First-principles data

Crystal & Space group & Case & Method & Remark & Result & expt. \\
\hline
tetragonal scheelite BiVO$_4$ & - & (001) in-plane biaxial strain of +0.8% & DSH & - & calculated E$_g$^dir 4.144 eV & - \\
RbNiO$_6$I & P312 & at a pressure of 1.5 GPa & HSE06 & - & calculated E$_g$^dir 3.269 eV; median optical excitation energy 6.644 eV & - \\
C2Cl3N & P21/c & at 1.5 GPa & HSE06+D3(BJ) & - & calculated E$_g$^dir 5.796 eV; hole eff. mass (directional harmonic avg.) 2.656 m0 & - \\
C$_{10}$H$_{12}$N$_2$ & P2$_1$/c & - & r²SCAN+rVV10 & - & calculated E$_g$^dir 4.204 eV & - \\
ordered Sc$_{0.5}$Ga$_{0.5}$N & P3m1 & at a pressure of 6 GPa & HSE06 & - & calculated E$_g$^dir 3.560 eV & - \\
ordered GaP$_{0.5}$As$_{0.5}$ & P$\bar{4}$m2 & - & GW (G0W0 from PBE) & - & calculated E$_g$^dir 1.824 eV & GaP0.5As0.5 (alloy, F-43m): smallest direct gap = 2.04 eV (polycrystal, 1e+17 carriers per cm³, 300 K, electroreflectance) \\
Zn$_2$OS & Pmmn & - & mTASK & - & calculated E$_g$^dir 2.757 eV & - \\
NaLi$_2$YP$_2$ & P$\bar{3}$m1 & - & r²SCANh & - & calculated E$_g$^dir 2.214 eV & - \\
C$_2$H$_6$Cl$_5$TaS & Cmc2$_1$ & - & r²SCAN+D3(BJ) & - & calculated E$_g$^dir 2.769 eV & - \\
PbSn$_4$O$_9$ & C2 & - & HSE12s & - & calculated E$_g$^dir 4.328 eV; hole eff. mass (directional harmonic avg.) 2.362 m0 & - \\
pseudowollastonite-type SrSiO$_3$ & - & -1.2% axial strain in the [010] direction & B3PW91 & - & calculated E$_g$^dir 6.834 eV & - \\
As$_4$Te$_5$ & P2$_1$/m & - & GW (G0W0 from r²SCAN) & - & calculated E$_g$^dir 1.613 eV & - \\
C5H4Br2OS2 & C2/c & at 2 GPa & HLE16 & - & calculated E$_g$^dir 2.682 eV & - \\
Sn$_3$P$_4$ & P$\bar{4}$3m & at a pressure of 2 GPa & HSE06 & - & calculated E$_g$^dir 1.446 eV & - \\
F & Fmmm & at a pressure of 6 GPa & TASK & - & calculated E$_g$^dir 3.432 eV & - \\
C2H6S6 & P21/c & - & MS1 & - & calculated E$_g$^dir 1.058 eV & - \\
Sb$_2$OS$_2$ & C2/m & - & LDA & - & calculated E$_g$^dir 1.164 eV & - \\
InAl$_4$As$_4$Sb & R3m & (0001) in-plane biaxial strain of +1% & HSE06 & - & calculated E$_g$^dir 1.278 eV; hole eff. mass (directional harmonic avg.) 0.258 m0; strain-induced change in total energy 2.230 meV/atom; average in-plane stress (σ$_{xx}$ + σ$_{yy}$)/2 (tensile > 0) 1.425 GPa & - \\
Sc6WO12 & R-3 & - & HSE06 & - & calculated E$_g$^dir 4.345 eV & - \\
Mg$_3$SnSi$_2$O$_8$ & C2/m & (100) in-plane biaxial strain of +1% & DD-RSH-CAM & - & calculated E$_g$^dir 4.766 eV & - \\
C$_4$H$_{10}$F$_4$PbS$_2$ & P2$_1$/c & - & SCAN0 & - & calculated E$_g$^dir 4.748 eV & - \\
Cd$_5$ZnS$_3$Se$_3$ & P3m1 & (10$\bar{1}$0) in-plane biaxial strain of -0.75% & HSE06@PBE & - & calculated E$_g$^dir 1.524 eV & - \\
tetragonal PbTiO$_3$ & - & sheared by +1.5% between the [110] and [001] axes & LDA+U & - & calculated E$_g$^dir 2.859 eV & - \\
BiSbTe2Se2 & Cm & at 0.5 GPa & SCAN0 & doubtful & calculated E$_g$^dir 1.370 eV & - \\
ordered Zn$_{0.375}$Cd$_{0.625}$S & Pm & - & revPBE0 & - & calculated E$_g$^dir 3.188 eV & - \\
PdS$_2$O$_5$ & C2/c & +2.4% equibiaxial strain in (010), other strain components zero & rev-vdW-DF2 & - & calculated E$_g$^dir 0.715 eV & - \\
In$_2$Al$_6$Sb$_5$As$_3$ & P3m1 & (0001) in-plane biaxial strain of -0.5% & r2SCAN & doubtful: the gap is so narrow that the bands may be crossed or inverted & calculated E$_g$^dir 0.105 eV & - \\
C$_{11}$H$_{12}$FIN$_4$O$_3$ & P1 & at a pressure of 2 GPa & rVV10 & - & calculated E$_g$^dir 2.772 eV & - \\
GaAlBP$_3$ & Cm & - & PBEsol & - & calculated E$_g$^dir 1.006 eV & - \\
SrAl$_2$P$_2$ & P6$_3$/mmc & - & PBEsol & doubtful: the gap is so narrow that the bands may be crossed or inverted & calculated E$_g$^dir 1.355 eV & - \\
Sr$_2$Zr$_3$O$_8$ & C2/m & at a pressure of 8 GPa & HSE06 & - & calculated E$_g$^dir 5.806 eV; hole eff. mass (directional harmonic avg.) 1.936 m0 & - \\
Al7N2P5 & I-4m2 & - & r2SCAN & - & calculated E$_g$^dir 1.397 eV & - \\